Calculated properties

Within HSE06, nitrogen on the oxygen site near the interface of a-HfO₂ on a-InGaZn₄O₇ (a-InGaZn₄O₇ side, 0.2 Å from interface 2, local coordination 2 Hf + 1 Zn) (remark: one site in one model; the glass itself may hold the carrier; includes a wider rearrangement of the stack; not converged with the cell's size; this method missed its lab check; includes rebonding) is found to have a Franck–Condon (vertical) transition level from charge +3 to +4, above Ev of a-InGaZn₄O₇ of 0.65 eV, a Franck-Condon relaxation energy in charge state +4 after the vertical transition from +3 of 1.46 eV and a mass-weighted structural difference between the equilibrium geometries in charge states +4 and +3 of 4.9 amu^½ Å.
Within HSE06, nitrogen on the oxygen site near the interface of a-Al₂O₃ on a-InGaZn₄O₇ (a-Al₂O₃ side, 0.0 Å from interface 1, local coordination 2 Al + 2 Zn) (remark: one site in one model; includes a wider rearrangement of the stack; not converged with the cell's size; this method missed its lab check; includes rebonding) is found to have a Franck–Condon (vertical) transition level from charge +1 to +2, above Ev of a-InGaZn₄O₇ of -0.15 eV, a Franck-Condon relaxation energy in charge state +2 after the vertical transition from +1 of 1.75 eV and a mass-weighted structural difference between the equilibrium geometries in charge states +2 and +1 of 7.0 amu^½ Å.